Computed values

Formula, Case, Functional, Remark, X-ray absorption cross-section σ at O K-edge peak 1 of 4 [Mb], O K-edge XAS peak cross-section (peak 2 of 4) [Mb], "O K-edge XAS peak height (absolute cross section, 3rd of 4 peaks) [Mb]", Peak absorption cross section σ_peak at the oxygen K edge (4th peak out of 4) [Mb]
low-density amorphous structure of InGaZnO4 at 4.75 grams per cubic centimetre, "O atom (neighbours Ga at 1.82 Å (which has 3 O), Ga at 1.89 Å (4 O), In at 2.22 Å (5 O); 2.98 Å from the defect) at an O vacancy (charge +2; the missing O was bonded to 1 Ga and 2 Zn; nearest metals Ga at 2.5 Å, Zn at 2.8 Å, Zn at 2.9 Å, In at 3.0 Å and Ga at 3.7 Å), 1 eV broadening, energy scale calibrated to ZnO's measured peak", r2SCAN with a full core hole, not checked against measurements; a learned potential made the glass, 1.22, 0.80, 0.74, 0.45